{"formula": "trigonal C1 Hf1 N1 W1", "sg": "P3m1", "xc": "PET-OMat-S (machine-learned potential)", "Hill shear modulus [GPa]": 193.6, "Hill Young's modulus EH [GPa]": 477.8, "c11 [GPa]": 577.9, "c12 [GPa]": 154.8, "c13 [GPa]": 131.9, "c33 [GPa]": 708.3}